compound	case	method	Ge-Si distance at the transition state (a bond that the reaction forms) [Å]	Cl-Si distance at the transition state (a bond that the reaction forms) [Å]	Ge-Cl distance at the transition state (a bond that the reaction breaks) [Å]	lower bound on the transition state's imaginary frequency [cm-1]
otherwise H-covered Si(001)-2×1	reaction GeCl4(g) → GeCl3* + Cl* (dissociative adsorption) at neighbouring atoms of two dimers in one row (bare Si and bare Si), 2.36 nm² cell	r2SCAN+rVV10	2.96	3.48	2.17	66